Simulation summary

DFT-PBEsol run on GaI2 in C2, (100) surface, 8.2 Å film finished: CBM depth below vacuum = 3.8 eV
hybrid DFT (HSE06) run on InGaB2As4 in P1, (010) slab, 9.2 Å film finished: CBM depth below vacuum = 4.3 eV
r²SCAN+SOC run on BaZnSn in P6_3/mmc, (11-20) slab, 4.6 Å film finished: CBM depth below vacuum = 2.6 eV
mBEEF run on YLuS3 in Cmcm, (110) slab, 3.6 Å film finished: CBM depth below vacuum = 4.5 eV
optPBE-vdW run on CoTeBr in C2/m, 2D sheet, 2 layers finished: CBM depth below vacuum = 4.6 eV
rev-vdW-DF2 run on PtS2 in R-3m, 2D sheet, 1 layer finished: CBM depth below vacuum = 4.8 eV
DFT-PBEsol run on α-UO3 in P-3m1, (10-10) surface, 19.5 Å film finished: CBM depth below vacuum = 5.6 eV
r²SCAN+D4 run on Ca2AuO2Br in R-3m, (11-20) slab, 7.5 Å film finished: CBM depth below vacuum = 1.6 eV